Simulation summary

Compound, Space group, System, Functional, Remark, Result
VSnS3Se, P3m1, keeping the VPtS3Se lattice, r2SCAN+D3(BJ), -, electronic density of states near the Fermi level (within about 0.2 eV) 0.246 states/eV per atom; DOS spin polarization near EF 84.92 %; maximum local spin moment 1.248 μB
NbPtS3Se, P3m1, -, GFN1-xTB (tight binding), doubtful: it relaxed to a cell whose proportions differ from the given one's by over 8%, electronic density of states near the Fermi level (within about 0.2 eV) 1.172 states/eV per atom
delafossite PdCoO2, R-3m, +3.6% shear strain between [11-20] and [1-100], AM05, -, electronic density of states near the Fermi level (within about 0.2 eV) 0.207 states/eV per atom; average electron speed at the Fermi level 4.152 10⁵ m/s; strain energy Es 3.658 meV per atom; shear stress τ 3.315 GPa
YAuF6, R-3, -, PBEsol+U, -, electronic density of states near the Fermi level (within about 0.2 eV) 0.899 states/eV per atom
SrTaIr, P4/nmm, -, LDA, -, electronic density of states near the Fermi level (within about 0.2 eV) 0.729 states/eV per atom
η-Ti3N2, R-3m, pressure: 5 GPa, HSE, -, electronic density of states near the Fermi level (within about 0.2 eV) 0.249 states/eV per atom
MgPdGa, I4mm, -, SCAN+rVV10, -, electronic density of states near the Fermi level (within about 0.2 eV) 0.270 states/eV per atom; average electron speed at the Fermi level 8.940 10⁵ m/s
CdZrNi2, P4/mmm, -, GGA-PBEsol, -, electronic density of states near the Fermi level (within about 0.2 eV) 0.707 states/eV per atom; average electron speed at the Fermi level 3.846 10⁵ m/s; Hill-averaged shear modulus GH 46.05 GPa; Young's modulus E in the Hill approximation 123.3 GPa; C11 170.4 GPa; C12 119.5 GPa